First-principles data

With DFT-r2SCAN, we obtain for LiCuHfBr<sub>6</sub> (#146) (remark: doubtful: the cell and its end members may not have kept one structure) a formation energy referenced to the R-3 phases of Cu<sub>2</sub>HfBr<sub>6</sub> and Li<sub>2</sub>HfBr<sub>6</sub> of 3.511 meV atom⁻¹.

With DFT-HSE06, we obtain for MgZnCuInS<sub>4</sub> (#82) a theoretical VBM–CBM gap of 2.25 eV.